Calculated properties

Compound & Symmetry & Case & Method & Result \\
\hline
Ba2Ru2Sb4Zn & I4mm & - & DFT (r2SCAN) & calculated energy gap 0.00 eV \\
Mg4O5V & I4/m & start: HSE06 & DFT (HSE06) & HSE06 starting-point band gap for G0W0 3.24 eV \\